Calculated properties

r2SCAN+rVV10 run on slab model of the orthorhombic Pca21 ZrO₂ (101) surface (free-standing, 8 cation layers), uncapped film with its in-plane lattice relaxed, polar direction c, areas of the unrelaxed cut, sides named by that cut's polarization (remark: not checked against measurements; the film left that phase as it relaxed, and what it became depends on the search) finished: cation layer 1 effective coordination number (layers numbered from the +P face) = 4.9, cation layer 2 effective coordination number (layers numbered from the +P face) = 6.3, cation layer 3 effective coordination number (layers numbered from the +P face) = 6.4, cation layer 4 effective coordination number (layers numbered from the +P face) = 6.6, cation layer 5 effective coordination number (layers numbered from the +P face) = 6.0, cation layer 6 effective coordination number (layers numbered from the +P face) = 7.1
r2SCAN+rVV10 run on slab model of the orthorhombic Pca21 HfO₂ (100) surface (free-standing, 8 cation layers), in-plane variable-cell relaxation, area A taken as cut, bare surfaces, polar axis ∥ [001] (remark: not checked against measurements) finished: effective coordination number in cation layer 1 from the surface, averaged over both faces = 4.9, effective coordination number in cation layer 2 from the surface, averaged over both faces = 6.2, effective coordination number in cation layer 3 from the surface, averaged over both faces = 6.5, effective coordination number in cation layer 4 from the surface, averaged over both faces = 6.7
r2SCAN+rVV10 run on slab model of the orthorhombic Pca21 Hf₀.₅Zr₀.₅O₂ (101) surface (free-standing, 8 cation layers), polarized along c, alternating planes of hafnium and zirconium, ion pairs added at 1 per 37 Å², Cl⁻ on the positive face and H⁺ on the negative face (remark: not checked against measurements) finished: cation layer 1 effective coordination number (layers numbered from the +P face) = 5.1, cation layer 2 effective coordination number (layers numbered from the +P face) = 6.7, cation layer 3 effective coordination number (layers numbered from the +P face) = 6.8, cation layer 4 effective coordination number (layers numbered from the +P face) = 6.8, cation layer 5 effective coordination number (layers numbered from the +P face) = 6.8, cation layer 6 effective coordination number (layers numbered from the +P face) = 6.8
r2SCAN+rVV10 run on unsupported (101̄0) slab of corundum-type α-Al₂O₃ (space group R3̄c) containing 6 cation layers, hkl relative to a 4.8 Å × 4.8 Å × 13.0 Å cell, unpassivated (remark: not checked against measurements) finished: effective coordination number in cation layer 1 from the surface, averaged over both faces = 3.9, effective coordination number in cation layer 2 from the surface, averaged over both faces = 5.1, effective coordination number in cation layer 3 from the surface, averaged over both faces = 5.4
r2SCAN+rVV10 run on a free-standing (11-20) film of 3 cation layers cut from wurtzite (P63mc) GaN, bare (remark: not checked against measurements) finished: effective coordination number in cation layer 1 from the surface, averaged over both faces = 2.9, effective coordination number in cation layer 2 from the surface, averaged over both faces = 4.0
r2SCAN+rVV10 run on freestanding anatase (I41/amd) TiO₂ (100) slab with 8 cation layers, 2×1 cell, with 2 × (O replaced by 2 F) on each face per 72 Å² cell (remark: not checked against measurements) finished: effective coordination number in cation layer 1 from the surface, averaged over both faces = 5.0, effective coordination number in cation layer 2 from the surface, averaged over both faces = 5.8, effective coordination number in cation layer 3 from the surface, averaged over both faces = 5.9, effective coordination number in cation layer 4 from the surface, averaged over both faces = 5.9
r2SCAN+rVV10 run on substrate-free film of 10 cation layers cut parallel to (112̄0) from a wurtzite-type AlN crystal (P63mc), adsorbate density 1 H₂O/27 Å² on each face (remark: not checked against measurements) finished: effective coordination number in cation layer 1 from the surface, averaged over both faces = 3.4, effective coordination number in cation layer 2 from the surface, averaged over both faces = 4.0, effective coordination number in cation layer 3 from the surface, averaged over both faces = 4.0, effective coordination number in cation layer 4 from the surface, averaged over both faces = 4.0, effective coordination number in cation layer 5 from the surface, averaged over both faces = 4.0